crystal; space group; system; functional; difference in total cell magnetic moment (with minus without one interstitial H atom) [Bohr magnetons]
cubic ordered CoGa0.5Al0.5; Fm-3m, No. 225; H interstitial defect; DFT-r2SCAN; 0.00